Computed values

| crystal | symmetry | case | theory | E_f [eV] |
|---|---|---|---|---|
| Sc2AgGa | P4/mmm | neutral Ag-on-Sc antisite, 32-atom cell, from the pure elements | PET-MAD-S 1.6 (machine-learned potential) | 0.43 |